Computed values

| formula | space group | system | functional | remark | result |
|---|---|---|---|---|---|
| amorphous form of InGaZnO4 | - | O atom (neighbours Ga at 1.91 Å (which has 5 O), In at 2.16 Å (5 O), In at 2.17 Å (5 O), In at 2.22 Å (6 O)), pristine structure from quench run 4, 1 eV line broadening, absolute energy scale set by the measured peak of ZnO | r²SCAN with a full core hole | such values missed their lab check; a learned potential made the glass | O K-edge absorption onset at a cross section of 0.25 Mb 532.22 eV; E_centroid (O K-edge XAS, 528–548 eV) 538.66 eV; O K-edge NEXAFS peak position (1st of 3) 534.0 eV; O K-edge absorption peak energy (2nd of 3 peaks) 536.6 eV; hν at O K-edge XAS peak 3 of 3 541.4 eV |
| gas-phase reaction MoCl5(OMe2) → MoCl5 + Me2O | - | - | a collision-limit estimate on PBE0-D3(BJ) | not checked against measurements | log10 of the upper-bound first-order rate constant (s⁻¹) in the high-pressure limit at 200 °C 11.6; log10 of the upper-bound first-order rate constant (s⁻¹) in the high-pressure limit at 300 °C 12.6 |
| a-SiO2 functionalized with OH at 4.1 groups/nm² | - | Si atom (in C3H7Cl2Si; bonded to C and 2 Cl, and to O of the surface) of the adsorbed product of the step O-H* + Si(nPr)Cl3 → O-Si(nPr)Cl2* + HCl, surface coverage 0.69 nm⁻² | PBEsol ΔSCF on r²SCAN+rVV10 geometries | not checked against measurements; one small patch, and a learned potential made the glass; the surface is metastable, as it has a lower form; the product may have lower forms | core-level Si 2p3/2 binding-energy shift (relative to Si bonded to C and 3 Cl in gaseous Si(nPr)Cl3) -0.48 eV |
| t-HfO2:Sc (P42/nmc) with 6.25% Sc on the cation sublattice and 1.56% charge-compensating V_O on the O sublattice | - | epitaxially strained to the (111) plane of the polar phase at -1% biaxial strain, in its own lowest-energy orientation, single Hf30Sc2O63 SQS | r²SCAN+rVV10 | the tetragonal cell is distorted, and is tetragonal only on average | effective coordination number of Sc 6.0; average bond length of Sc 2.138 Å; effective coordination number of Hf 6.6; average bond length of Hf 2.131 Å; effective coordination number of O 3.4; average bond length of O 2.132 Å |
| Al3Sc | Pm-3m, #221 | freestanding 1.02-nm-thick (100)-oriented thin film, 5 atomic layers, Al-terminated on both sides, ordered O adlayer of 6 atoms/nm² on the top surface | r²SCAN | this method missed its lab check on elements' work functions | electron work function W, mean of the top and bottom sides 4.71 eV |
| cyclo[C(CH)CHCHCHCH]* + O* → cyclo[C(C)CHCHCHCH]* + OH* on Rh(111) | - | - | optB88-vdW//rev-vdW-DF2 | the same calculation in rev-vdW-DF2 missed its lab check | activation energy relative to the separately adsorbed reactants 1.42 eV |
| beta-SiC | - | silver incorporated on the silicon sublattice (Ag(Si)) | r²SCAN | this charge state isn't settled | Bader charge of the Ag atom in charge state +1 0.50 e |
| Si(001)-2x1:Br | - | reaction H2(g) + Br* → H* + HBr(g) (exchange with a surface group; the two bonds swap partners) at a surface Si atom, A = 2.36 nm² per surface cell | transition-state theory on r²SCAN+rVV10 | not checked against measurements | log10(rate/s⁻¹) per free site from the gas at 1 Torr, 400 °C -10.9; log10(rate/s⁻¹) per free site from the gas at 1 Torr, 600 °C -7.5; log10(rate/s⁻¹) per free site from the gas at 1 Torr, 800 °C -5.3; log10(rate/s⁻¹) per free site from the gas at 1 Torr, 1000 °C -3.8 |